compound  symmetry  theory  remark  energy of mixing from IrCo and NiCo in the I41/amd structure [meV/atom]
Ni3IrCo4  C222  DFT (LDA)  doubtful: it includes the strain energy of another functional's geometry  27.74